DFT results

| compound | system | functional | remark | result |
|---|---|---|---|---|
| the reaction MoO2Br2* + H* → MoO2Br* + HBr* on Mo(110) precovered with 10.7 H per nm² | 1.12 nm² cell | harmonic transition-state theory on RPBE//rev-vdW-DF2 | it may split as it lands; only an estimate, as no saddle converged; may be too fast, as any rise to the separated fragments isn't counted | log10 k_fwd (s⁻¹ per site, unit coverages) at 200 °C -10.7; log10 k_fwd (s⁻¹ per site, unit coverages) at 300 °C -6.1; log10 k_fwd (s⁻¹ per site, unit coverages) at 400 °C -2.9 |
| reaction Rh(acac)(CO)2* → Rh(CH3C(O)CHC(CH2)O)(CO)2* + H* on Rh(111) precovered with 6.4 CH3 per nm² | 1.57 nm² cell, acac: acetylacetonate | harmonic transition-state theory on r2SCAN+rVV10//rev-vdW-DF2 | the same calculation in rev-vdW-DF2 missed its lab check on clean surfaces' barriers; the barrier may be too high, as the path starts above the reactants' lowest state; the slab's lower magnetic state isn't used; may be too fast, as any rise to the separated fragments isn't counted | log10(kf/s⁻¹) at 200 °C 1.7; log10(kf/s⁻¹) at 300 °C 3.5; log10(kf/s⁻¹) at 400 °C 4.7; log10 of the reactive sticking probability at 300 °C, assuming no blocking by the layer 0.0 |
| the reaction IrCp(CO)2* + O* → Ir(cyclo[CCHCHCHCH])(CO)2* + OH* on Ir(111) | - | harmonic transition-state theory on r2SCAN+rVV10//rev-vdW-DF2 | the same calculation in rev-vdW-DF2 missed its lab check on barriers | log10 k_fwd (s⁻¹ per site, unit coverages) at 200 °C -0.3; log10 k_fwd (s⁻¹ per site, unit coverages) at 300 °C 2.2; log10 k_fwd (s⁻¹ per site, unit coverages) at 400 °C 3.9; 300 °C reverse rate constant per site at unit coverages, log10(k/s⁻¹) 0.2 |
| the reaction NH3* → NH2* + H* on Ru(0001) precovered with 5.9 NH per nm² | 1.02 nm² cell | harmonic transition-state theory on RPBE//rev-vdW-DF2 | - | log10(kf/s⁻¹) at 200 °C 2.3; log10(kf/s⁻¹) at 300 °C 4.2; log10(kf/s⁻¹) at 400 °C 5.6 |
| the reaction CH3NCH2* → CH3NCH* + H* on Co(0001) | - | harmonic transition-state theory on rev-vdW-DF2 | this method missed its lab check on barriers | log10(kf/s⁻¹) at 200 °C 12.3; log10(kf/s⁻¹) at 300 °C 12.5; log10(kf/s⁻¹) at 400 °C 12.6; 300 °C reverse rate constant per site at unit coverages, log10(k/s⁻¹) 8.0; log10 of the reactive sticking coefficient at 300 °C 0.0 |
| reaction Ni(iPr-amd)2* → Ni(CH3CH(CH3)NC(CH3)NC(CH3)CH3)(iPr-amd)* + H* on Al/Ni-terminated NiAl(110) precovered with 0.6 iPr-amd per nm² | 1.64 nm² cell, iPr-amd: N,N'-diisopropylacetamidinate | harmonic transition-state theory on r2SCAN+rVV10//rev-vdW-DF2 | the same calculation in rev-vdW-DF2 missed its lab check on clean surfaces' barriers; may be too fast, as any rise to the separated fragments isn't counted | log10(kf/s⁻¹) at 200 °C 2.5; log10(kf/s⁻¹) at 300 °C 4.2; log10(kf/s⁻¹) at 400 °C 5.5; log10 of the reactive sticking probability at 300 °C, assuming no blocking by the layer -4.9 |
| loss of one H atom from adsorbed COOH to the surface, forming CO₂* and H*, on Si-terminated TaSi₂(10-12) | - | harmonic transition-state theory on rev-vdW-DF2 | this method missed its lab check on barriers | log10(kf/s⁻¹) at 200 °C 7.0; log10(kf/s⁻¹) at 300 °C 8.1; log10(kf/s⁻¹) at 400 °C 8.8 |
| Mo(NH₃)Cl₃* → Mo(NH₃)Cl₂* + Cl* on the Mo/N-terminated β-Mo₂N(001) surface | - | harmonic transition-state theory on r2SCAN+rVV10//rev-vdW-DF2 | the same calculation in rev-vdW-DF2 missed its lab check on barriers | log10(kf/s⁻¹) at 200 °C 12.4; log10(kf/s⁻¹) at 300 °C 12.4; log10(kf/s⁻¹) at 400 °C 12.4; 300 °C reverse rate constant per site at unit coverages, log10(k/s⁻¹) 10.1 |
| elementary step *HF → *F + *H on Cu(111) | - | harmonic transition-state theory on optB88-vdW//rev-vdW-DF2 | the same calculation in rev-vdW-DF2 missed its lab check on barriers | log10(kf/s⁻¹) at 200 °C 3.9; log10(kf/s⁻¹) at 300 °C 5.3; log10(kf/s⁻¹) at 400 °C 6.2; 300 °C reverse rate constant per site at unit coverages, log10(k/s⁻¹) 4.7; log10 of the reactive sticking coefficient at 300 °C -6.7 |
| bond scission in CH₃OH* giving CH₃* and OH* on C49-TiSi₂(021) terminated by Si atoms (lattice constants a < c < b) | - | harmonic transition-state theory on r2SCAN+rVV10//rev-vdW-DF2 | the same calculation in rev-vdW-DF2 missed its lab check on barriers; a structure isn't fully relaxed; a lower path, on which other bonds change too, may exist | log10(kf/s⁻¹) at 200 °C 8.6; log10(kf/s⁻¹) at 300 °C 9.5; log10(kf/s⁻¹) at 400 °C 10.1; 300 °C reverse rate constant per site at unit coverages, log10(k/s⁻¹) -12.1; log10 of the reactive sticking coefficient at 300 °C -1.9 |
| Br loss from MoBr₂* to give MoBr* and Br* on the Si-terminated (112) facet of tetragonal-phase MoSi₂ already carrying 12.1 O adatoms per nm² | 1.24 nm² cell | harmonic transition-state theory on r2SCAN+rVV10//rev-vdW-DF2 | the same calculation in rev-vdW-DF2 missed its lab check on clean surfaces' barriers; the surface itself rearranges; a bond is so stretched that an adsorbate may be little more than its pieces; the layer has a lower arrangement that the search missed; the saddle has no imaginary mode on a rigid slab; may include a further rebuilding of the surface | log10(kf/s⁻¹) at 200 °C 3.7; log10(kf/s⁻¹) at 300 °C 5.2; log10(kf/s⁻¹) at 400 °C 6.3 |
| the reaction BBB* → B2* + B* on Si-terminated NbSi2(10-12) | - | harmonic transition-state theory on r2SCAN+rVV10//rev-vdW-DF2 | the same calculation in rev-vdW-DF2 missed its lab check on barriers; the surface itself rearranges; the saddle has no imaginary mode on a rigid slab | log10(kf/s⁻¹) at 200 °C 7.9; log10(kf/s⁻¹) at 300 °C 8.8; log10(kf/s⁻¹) at 400 °C 9.4 |
| SiCl₃OH* → SiCl₃* + OH* on Si-terminated tetragonal WSi₂(112) | - | harmonic transition-state theory on rev-vdW-DF2 | this method missed its lab check on barriers; the saddle is mainly another motion than the bond's breaking | log10(kf/s⁻¹) at 200 °C 5.4; log10(kf/s⁻¹) at 300 °C 6.5; log10(kf/s⁻¹) at 400 °C 7.4; 300 °C reverse rate constant per site at unit coverages, log10(k/s⁻¹) -3.1; log10 of the reactive sticking coefficient at 300 °C -6.0 |
| CH₃CH₂CH₂* dissociation to CH₃CH₂CH* + H* over ε-TaN(10-11) with N termination | - | harmonic transition-state theory on rev-vdW-DF2 | this method missed its lab check on barriers | log10(kf/s⁻¹) at 200 °C 5.8; log10(kf/s⁻¹) at 300 °C 7.1; log10(kf/s⁻¹) at 400 °C 8.0; 300 °C reverse rate constant per site at unit coverages, log10(k/s⁻¹) 1.2 |
| Al(CH₃)₃Cl* dissociation into Al(CH₃)₂Cl* and CH₃* on the Al/Sc-terminated Al₃Sc(111) surface | - | harmonic transition-state theory on RPBE//rev-vdW-DF2 | an adsorbate has partly split | log10(kf/s⁻¹) at 200 °C 5.7; log10(kf/s⁻¹) at 300 °C 6.8; log10(kf/s⁻¹) at 400 °C 7.5 |
| the reaction Al(CH3)2* + WO2Cl2* → Al(CH3)2Cl* + WO2Cl* on W(110) | - | harmonic transition-state theory on optB88-vdW//rev-vdW-DF2 | the same calculation in rev-vdW-DF2 missed its lab check on barriers; a pose with a barely broken bond is lower; only an estimate, as no saddle converged | log10 k_fwd (s⁻¹ per site, unit coverages) at 200 °C 11.4; log10 k_fwd (s⁻¹ per site, unit coverages) at 300 °C 11.5; log10 k_fwd (s⁻¹ per site, unit coverages) at 400 °C 11.6 |
| the reaction Ti(CH3CH(CH3)O)4* → Ti(CH3CH(CH3)O)3(CH3C(CH3)O)* + H* on Al-terminated Al3Ti(110) | - | harmonic transition-state theory on RPBE//rev-vdW-DF2 | - | log10(kf/s⁻¹) at 200 °C -3.9; log10(kf/s⁻¹) at 300 °C -0.9; log10(kf/s⁻¹) at 400 °C 1.3; log10 of the reactive sticking coefficient at 300 °C -21.9 |
| the reaction CCHCHCHCHO* → CCHCHCHCO* + H* on Ni(111) | - | harmonic transition-state theory on optB88-vdW//rev-vdW-DF2 | the same calculation in rev-vdW-DF2 missed its lab check on barriers | log10(kf/s⁻¹) at 200 °C 7.2; log10(kf/s⁻¹) at 300 °C 8.3; log10(kf/s⁻¹) at 400 °C 9.1; 300 °C reverse rate constant per site at unit coverages, log10(k/s⁻¹) 5.3 |
| the reaction AlClF* → AlCl* + F* on Al-terminated Al3Ta(110) | - | harmonic transition-state theory on rev-vdW-DF2 | this method missed its lab check on barriers | log10(kf/s⁻¹) at 200 °C 6.2; log10(kf/s⁻¹) at 300 °C 7.4; log10(kf/s⁻¹) at 400 °C 8.2; 300 °C reverse rate constant per site at unit coverages, log10(k/s⁻¹) 13.0 |
| elementary step PtCl(CO)₂* → PtCl(CO)* + CO* on Si-terminated PtSi(011) (b < a < c setting) | - | harmonic transition-state theory on rev-vdW-DF2 | this method missed its lab check on barriers; a bond is so stretched that an adsorbate may be little more than its pieces; the barrier may be too low, as DFT didn't follow the whole path | log10(kf/s⁻¹) at 200 °C 7.8; log10(kf/s⁻¹) at 300 °C 8.8; log10(kf/s⁻¹) at 400 °C 9.5 |
| CH₃N(C)CH₂* dissociation into CH₃NC* and CH₂* on the Al/Co-terminated CoAl(110) surface | - | harmonic transition-state theory on optB88-vdW//rev-vdW-DF2 | the same calculation in rev-vdW-DF2 missed its lab check on barriers; the program warned about an electronic state | log10(kf/s⁻¹) at 200 °C 4.1; log10(kf/s⁻¹) at 300 °C 5.7; log10(kf/s⁻¹) at 400 °C 6.9; 300 °C reverse rate constant per site at unit coverages, log10(k/s⁻¹) 1.6 |
| reaction Si₃H₈* → SiH₃SiH₂* + SiH₃* on Si-terminated MnP-type RhSi(011) (axes b < a < c) | - | harmonic transition-state theory on rev-vdW-DF2 | this method missed its lab check on barriers; it probably has a faster way to split; only an estimate, as no saddle converged | log10(kf/s⁻¹) at 200 °C 5.9; log10(kf/s⁻¹) at 300 °C 7.3; log10(kf/s⁻¹) at 400 °C 8.3; log10 of the reactive sticking coefficient at 300 °C -1.9 |
| SiH₂OH* dissociation to SiH₂* + OH* on Mo₃Si(110)-Si | - | harmonic transition-state theory on optB88-vdW//rev-vdW-DF2 | the same calculation in rev-vdW-DF2 missed its lab check on barriers | log10(kf/s⁻¹) at 200 °C 10.3; log10(kf/s⁻¹) at 300 °C 10.7; log10(kf/s⁻¹) at 400 °C 10.9; 300 °C reverse rate constant per site at unit coverages, log10(k/s⁻¹) 10.8 |
| the reaction SiH3Cl* → SiH3* + Cl* on Si-terminated NiSi2(111) | - | harmonic transition-state theory on r2SCAN+rVV10//rev-vdW-DF2 | the same calculation in rev-vdW-DF2 missed its lab check on barriers | log10(kf/s⁻¹) at 200 °C 5.3; log10(kf/s⁻¹) at 300 °C 6.3; log10(kf/s⁻¹) at 400 °C 7.1; 300 °C reverse rate constant per site at unit coverages, log10(k/s⁻¹) -2.8; log10 of the reactive sticking coefficient at 300 °C -6.3 |
| the reaction Ti(N(CH3)2)2Cl2* + Al(N(CH3)2)2* → Al(N(CH3)2)2Cl* + Ti(N(CH3)2)2Cl* on Al-terminated γ-TiAl(110) | - | harmonic transition-state theory on rev-vdW-DF2 | this method missed its lab check on barriers; close to its periodic image, so may depend on the cell's size; a lower minimum lies just before the saddle | log10 k_fwd (s⁻¹ per site, unit coverages) at 200 °C 7.7; log10 k_fwd (s⁻¹ per site, unit coverages) at 300 °C 8.7; log10 k_fwd (s⁻¹ per site, unit coverages) at 400 °C 9.4 |
| the reaction CHCCH* → CHC* + CH* on Al-terminated RuAl(100) | - | harmonic transition-state theory on RPBE//rev-vdW-DF2 | - | log10(kf/s⁻¹) at 200 °C -4.4; log10(kf/s⁻¹) at 300 °C -1.5; log10(kf/s⁻¹) at 400 °C 0.6; 300 °C reverse rate constant per site at unit coverages, log10(k/s⁻¹) 7.8 |
| dissociation of adsorbed SiO into adsorbed O and Si on Al-terminated θ-CuAl₂(001) | - | harmonic transition-state theory on RPBE//rev-vdW-DF2 | - | log10(kf/s⁻¹) at 200 °C 8.2; log10(kf/s⁻¹) at 300 °C 9.0; log10(kf/s⁻¹) at 400 °C 9.6; 300 °C reverse rate constant per site at unit coverages, log10(k/s⁻¹) -2.1; log10 of the reactive sticking coefficient at 300 °C 0.0 |
| SiCl* + H* → HCl* + Si* on an Ni/Si-terminated NiSi(111) slab | - | harmonic transition-state theory on RPBE//rev-vdW-DF2 | - | log10 k_fwd (s⁻¹ per site, unit coverages) at 200 °C -4.9; log10 k_fwd (s⁻¹ per site, unit coverages) at 300 °C -1.8; log10 k_fwd (s⁻¹ per site, unit coverages) at 400 °C 0.4; 300 °C reverse rate constant per site at unit coverages, log10(k/s⁻¹) 10.0 |